Crystal & Space group & Case & Method & Result \\
\hline
TeOF2 & P21 & (001) surface, ending in F over Te & r2SCAN & surface energy 0.14 J/m2 \\
MgFeSi₂O₆ & C2/c & (001) face, outermost layer O, subsurface O, O and Si & r2SCAN+U & outer atoms move out from slab middle (O) -0.40 Å \\
Fe₂(SO₄)₃ & R3̄ & (0001) face, outermost layer Fe, subsurface 3 O, from the bulk band edges & HSE06 & ionization potential 9.15 eV \\
Rh₂O₃ & Pbcn & copper at an interstitial site & r2SCAN with HSE06 band edges & unpaired electrons (charge +3) 2 \\